Calculated properties

We ran WC on In2BiGaO6 (space group No. 146) and found that its E_f is -1.55 eV per atom.
When ordered Hf0.5Zr0.5GeO4 (space group No. 82) is calculated with SevenNet-0 (machine-learned potential), the vt (polycrystal) is 3.365 km s⁻¹ and the elastic Debye temperature θD is 510.1 K.
When AuSn2Sb2 (100) (space group No. 41) (6.6 Å thick) is calculated with GGA-PBEsol, the workfunction is 4.27 eV.
When double perovskite Cs2AgInF6 (110) (space group No. 225) (9.6 Å thick) is calculated with PBE+D3 (remark: doubtful: it includes the strain energy of another functional's geometry), the surface formation energy is 0.51 J m⁻².
When a free-standing 2D crystal of WMoVS6 (space group No. 8) (thickness of 2 layers) is calculated with r2SCAN+D3(BJ), the workfunction is 5.93 eV.
We ran PBE+D3(BJ) on a free-standing 2D crystal of BiSbTe3 (space group No. 12) (thickness 1 layer) and found that its ⟨dNN⟩ is 3.024 angstrom, its thickness excluding van der Waals radii is 7.509 angstrom, its cell length a is 4.287 angstrom and its cell length b is 7.435 angstrom.
When a substitutional P impurity at the As site (8-fold site) in RbCd4As3 (space group No. 166) (site fraction 1/12) is calculated with GGA-PBEsol, the density of electronic states g(E) within roughly 0.4 eV on either side of the Fermi level is 0.084 states/eV per atom.
We ran MACE-MPA-0 (machine-learned potential) on a neutral Sc vacancy in ScInAl2O6 (space group No. 146) (supercell size: 40 atoms, reference: pure elements) and found that its energy of formation is 12.05 eV.
When a (110) thin film of YPtCd (around 8 angstroms thick, outermost cadmium swapped out for mercury) is calculated with DFT-LDA, the workfunction is 4.11 eV.
When the (010) surface of AgCuS (space group Cmcm) (13.5 Å film) is calculated with GGA-PBEsol, the ⟨dNN⟩ is 2.265 angstrom, the film thickness (nucleus to nucleus) is 12.78 angstrom and the minimum distance between any two atoms is 2.110 angstrom.
We ran PBE+D3(BJ) on a neutral C vacancy (site 1 of 2) in 4H-SiC (space group P63mc) (32-atom cell, C-rich) and found that its energy of formation is 4.31 eV.
We ran PET-OMat-S (machine-learned potential) on ordered In0.5Al0.5N (11-20) (space group No. 156) (9.9 Å thick) and found that its surface formation energy is 1.30 J m⁻².
We ran MACE-MPA-0 (machine-learned potential) on Mg5Al3 (space group No. 38) and found that its E_f is 0.02 eV per atom.
We ran PET-OMAD-S (machine-learned potential) on B2NP (space group No. 156) (remark: without LO-TO splitting) and found that its highest phonon wavenumber at q = 0 (without LO–TO splitting) is 964 1/cm.
When RuCoSi2 (space group No. 4) is calculated with PET-OMat-S (machine-learned potential), the average volume per atom is 12.1 Å^3/atom.
When a free-standing 2D crystal of LiOH (space group No. 129) (thickness of 3 layers) is calculated with rev-vdW-DF2, the E_vac − E_VBM is 5.10 eV.
We ran DFT-LDA on ordered TiPtSi0.5Ge0.5 (space group No. 115) and found that its cell length a is 4.126 angstrom and its lattice parameter c is 11.68 angstrom.
When Cd substituting for In (site 2 of 2) in In5BN6 (space group P31m) (1 in 15) is calculated with BLYP+D3 (remark: doubtful: it includes the strain energy of another functional's geometry), the energy of substitution is 1.04 eV.
We ran PET-OMat-S+D3(BJ) (machine-learned potential) on Al3Ga3As4Sb2 (space group No. 8) and found that its G_VRH is 35.95 GPa, its VRH-averaged elastic modulus E is 90.60 GPa, its maximum phonon frequency at Γ (simulation cell) is 352.9 1/cm and its ΔH_mix relative to Ga3As2Sb (Imm2) and Al3As2Sb (Imm2) is 1.017 meV atom⁻¹.
When the (11-20) surface of TaNbN2 (space group P-6m2) (8.9 Å film) is calculated with GGA-PBEsol, the DOS at EF is 0.278 states/eV per atom.
When a neutral F interstitial defect in rhombohedral LiNbO3 (space group No. 161) (supercell of 40 atoms) is calculated with DFT-LDA, the cell spin magnetic moment is 1 μB and the largest atomic spin magnetic moment is 0.347 μB.
When a substitutional Ge impurity at the Al site in WZ AlAs (site fraction 1/24) is calculated with PET-OMat-S (machine-learned potential), the energy of substitution is 1.36 eV.
When a substitutional Cu impurity at the Cd site in CdTeMoO6 (space group No. 113) (site fraction 1/4) is calculated with PBE+D3(BJ), the cell spin magnetic moment is 0.999 μB and the largest atomic spin magnetic moment is 0.622 μB.
We ran GGA-PBE on Ge (111) (film thickness: 19.7 Å, termination: H) and found that its E_vac − E_VBM is 4.19 eV.
When a neutral Ti vacancy (site 1 of 2) in ordered Zr0.25Ti0.75O2 (space group No. 21) (supercell of 36 atoms) is calculated with optB88-vdW, the cell spin magnetic moment is 0.000 μB and the largest atomic spin magnetic moment is 0.627 μB.
We ran MACE-MPA-0 (machine-learned potential) on ordered PtS0.5Te0.5 (space group No. 160) (remark: doubtful: it includes the strain energy of another functional's geometry) and found that its E_f is -0.28 eV per atom.
We ran PET-OMat-S (machine-learned potential) on Sb4Se3Te3 (space group C2/m) and found that its lowest zone-center optical phonon frequency (negative if imaginary) is 37.19 1/cm.
We ran MACE-MPA-0 (machine-learned potential) on Si5CGe4 (space group No. 44) (remark: without LO-TO splitting) and found that its highest phonon wavenumber at q = 0 (without LO–TO splitting) is 518 1/cm.
We ran GGA-PBEsol on cubic SrTiO3 and found that its B0 is 186 GPa. As measured, SrTiO3 (Pm-3m) has a bulk modulus of 174.1 GPa (adiabatic).
We ran GGA-PBE on β-tin-type InSb and found that its E_f is 0.00 eV per atom. In the lab, InSb (F-43m) shows a formation enthalpy of -7.44 kcal/mol (298 K).
When Fe3Co2Ni (space group No. 65) is calculated with EAM (force field) (remark: doubtful: it relaxed to a cell whose proportions differ from the given one's by over 8%), the average volume per atom is 11.4 Å^3/atom.
When the (11-20) surface of RbTlSnF6 (space group P3m1) (6.2 Å film) is calculated with HSE06 hybrid DFT, the E_vac − E_VBM is 7.58 eV.